DFT results

When I_C in 4H-silicon carbide in P63mc (on the 2b site with 4 Si neighbours at a mean 1.88 Å) is calculated with HSE06 (remark: this charge state isn't settled), the d_min(I–Si), q = 0 is 2.40 Å, the I dopant offset from the lattice site at q = 0 is 0.08 Å, the d_min(I–Si), q = -1 is 2.39 Å and the I dopant offset from the lattice site at q = -1 is 0.12 Å.